At the r²SCAN level, ZrGeTe4 (space group Cmc21, #36) (element: Te) shows an average screening contribution to the Te 3d5/2 shift of 0.70 eV.